Calculated properties

Sn2Ge3SeTe4 in R3m; HSE06; average volume per atom 28.7 Å3/atom
Al12FeMn in Amm2; HSE06; density of states within about 0.4 eV of the Fermi energy 0.221 states/eV per atom
SnHf3O8 in P2; B1WC; theoretical widest gap in the density of states around EF 5.239 eV; theoretical energy separation between the highest filled and lowest empty states 5.239 eV
Al2Te3 in I41md, Si substituting for Al, 1 in 12; r2SCAN (remark: doubtful: the run may have ended in a false, metastable or unconverged electronic or spin state); net spin magnetisation per cell 1 μB; maximum atom-resolved spin moment 0.196 μB
ScTiO in P4/nmm, (110) surface, 4.4 Å film; r2SCAN; density of states within about 0.2 eV of the Fermi energy 0.568 states/eV per atom
alpha-RbN3 in I4/mcm; mBJ; theoretical widest gap in the density of states around EF 5.761 eV; theoretical energy separation between the highest filled and lowest empty states 5.761 eV
HfSn2F8 in C2/m; rVV10; a-axis lattice constant 10.35 Å; unit-cell edge length b 7.686 Å; lattice constant c 4.983 Å; D_calc 5.014 g/cc; mean nearest-neighbour (NN) spacing 2.095 Å; conventional-cell β 108.3 °
Nb5Si2P in Fmmm, point defect P_Si^0, 32-atom cell, chemical potentials of the pure elements; BEEF-vdW (remark: doubtful: it includes the strain energy of another functional's geometry); energy of formation -0.38 eV
RbFeS2 in Immm, Mg substituting for Fe, 1 in 8; PET-OMat-S (machine-learned potential); substitutional energy -1.14 eV
(10-10)-oriented Zn2Sr surface in P6_3/mmc, 5.0-Å-thick slab; SOGGA; work function 2.44 eV
Ni7Si in Fm-3m, point defect Ge_Si, 1-in-4 replacement; PBEsol; a-axis lattice constant 6.940 Å; mean distance between the dopant and its 12 nearest neighbours 2.483 Å; relative variation of the volume per atom 0.725 %
Ca, (0001) film, about 13 Å thick, with Cd for the outermost Ca; HSE06; density of states within about 0.2 eV of the Fermi energy 0.751 states/eV per atom
CaGeO3 perovskite in Pnma, B substituting for Ge, 1 in 8; r2SCAN; a-axis lattice constant 5.368 Å; unit-cell edge length b 7.431 Å; lattice constant c 5.259 Å; mean distance between the dopant and its 6 nearest neighbours 1.872 Å; relative variation of the volume per atom 1.265 %
Pt5Sc2Ge in Pbam, point defect Lu_Sc, 1-in-8 replacement; r2SCAN; density of states within about 0.4 eV of the Fermi energy 0.514 states/eV per atom
ordered InTe0.5S0.5 in Pmn2_1; HSE06; theoretical bandgap 1.16 eV
(100)-oriented SnCoHf2 surface in P2_1/m, 5.4-Å-thick slab; r2SCAN; theoretical bandgap 0.00 eV
VTaGe in Pnma; MGGAC; theoretical bandgap 0.00 eV
Mg2Ag5Cu in Pbam, neutral Mg interstitial, 32-atom cell, from the pure elements; r2SCAN (remark: doubtful: a label or description may not fit the structure that was computed); energy of formation 1.66 eV
TiCoPdGa in F-43m, In substituting for Ga, 1 in 8; r2SCAN (remark: doubtful: the cells may be in different spin or electronic states, so their differences needn't come from the stated change); net spin magnetisation per cell 15.01 μB
(001)-oriented Zr2MgN3 surface in Pnma, 14.3-Å-thick slab; HSE06 (remark: doubtful: it includes the strain energy of another functional's geometry); surface energy σ 2.52 J/m²
ZrHfCGe in P-6m2, point defect V_Zr^0, periodic cell with 32 atoms; TM; density of states within about 0.4 eV of the Fermi energy 0.313 states/eV per atom
(110)-oriented Ga2SiSe surface in I-42d, 6.0-Å-thick slab; r2SCAN; surface energy σ 0.77 J/m²
SbP in P-1; r²SCAN-L; theoretical bandgap 0.00 eV
t-HfO2; r2SCAN; a-axis lattice constant 3.561 Å; lattice constant c 5.173 Å; D_calc 10.66 g/cc; mean nearest-neighbour (NN) spacing 2.051 Å; minimum interatomic distance 2.051 Å; vs experiment: HfO2 (phase not stated): density 10.2 g/cm³
Ni3RuSi8 in Fmmm, point defect V_Ni^0 (site 2 of 2), periodic cell with 24 atoms; MS-PBEl; density of states within about 0.4 eV of the Fermi energy 0.247 states/eV per atom
(100)-oriented Pd3Fe surface in I4/mmm, 5.8-Å-thick slab; HSE06 (remark: doubtful: it includes the strain energy of another functional's geometry); surface energy σ 1.58 J/m²
V5Cr in P63/mmc, (10-10) surface, 4.3 Å film; r²SCAN+rVV10; work function 4.27 eV
(100)-oriented InIr2Zr surface in I4/mmm, 4.3-Å-thick slab; r²SCAN+D3(BJ)-ATM; surface energy σ 2.16 J/m²
BaCu3S3 in Pm-3n, neutral S vacancy, 28-atom cell, from the pure elements; PBEsol (remark: doubtful: two programs disagree under PBEsol); energy of formation 2.26 eV
Sn2Ni2Cu3In in C2/m; PET-OMat-S (machine-learned potential); average volume per atom 15.6 Å3/atom
(010)-oriented WTi5Ge2Si2 surface in Cmmm, 6.5-Å-thick slab; HISS (remark: doubtful: it includes the strain energy of another functional's geometry); surface energy σ 1.51 J/m²
Ta5Mo in P-3m1, (10-10) surface, 15.9 Å film; HSE06; theoretical bandgap 0.00 eV